Simulation summary

Task: estimate the non-spin-polarized r2SCAN+rVV10//rev-vdW-DF2 in VASP result for the reaction Al(CH3)2* + RuF5* → Al(CH3)2F* + RuF4* on RuAl(110) (remark: the same calculation in rev-vdW-DF2 missed its lab check; these minima needn't be the lowest).
Answer: forward barrier from the local minimum just before the transition state 0.287 eV and reverse barrier from the local minimum just after the transition state 1.311 eV

Q: What does non-spin-polarized r2SCAN+rVV10//rev-vdW-DF2 in VASP give for the reaction CH3CH(CH3)OH* → CH3CH(CH3)O* + H* on C54-TiSi2(131) (remark: the same calculation in rev-vdW-DF2 missed its lab check; these minima needn't be the lowest)?
A: The forward barrier from the local minimum just before the transition state is 0.497 eV and the reverse barrier from the local minimum just after the transition state is 1.295 eV.

Q: What does non-spin-polarized r2SCAN+rVV10//rev-vdW-DF2 in VASP give for the SiHCl3* → SiCl3* + H* reaction on HfSi(210) (remark: the same calculation in rev-vdW-DF2 missed its lab check; these minima needn't be the lowest)?
A: The forward barrier from the local minimum just before the transition state is 0.018 eV and the reverse barrier from the local minimum just after the transition state is 0.345 eV.

Q: What does non-spin-polarized r2SCAN+rVV10//rev-vdW-DF2 in VASP give for the breakup of surface-bound CHOH into adsorbed CH and OH fragments on the (010) face of ScSi (remark: the same calculation in rev-vdW-DF2 missed its lab check; these minima needn't be the lowest)?
A: The forward barrier from the local minimum just before the transition state is 0.125 eV and the reverse barrier from the local minimum just after the transition state is 2.134 eV.

Task: estimate the non-spin-polarized r2SCAN+rVV10//rev-vdW-DF2 in VASP result for the HCO* → CH* + O* reaction on NiAl(100) (remark: the same calculation in rev-vdW-DF2 missed its lab check; these minima needn't be the lowest).
Answer: forward barrier from the local minimum just before the transition state 0.450 eV and reverse barrier from the local minimum just after the transition state 1.514 eV